DFT results

Task: estimate the HSE06 on r2SCAN geometries result for an O atom (bonded to 1 Ga and 2 Zn; to 2 In and 1 Zn without the defect; 1.78 Å from the defect) at interstitial H (charge -1; as a hydroxyl; nearest metals Zn at 2.2 Å, Ga at 2.4 Å, Ga at 2.6 Å, In at 2.7 Å and Ga at 3.1 Å) in amorphous InGaZnO4 (remark: such values missed their lab check; a learned potential made the glass; the structure isn't a minimum in HSE06; metals trap two of the electrons, and in HSE06 such forms are almost never as stable as charge +1; includes a lasting rearrangement of the glass; the sign means little, as η is near 1).
Answer: quadrupole coupling C_Q of ¹⁷O -3.05 MHz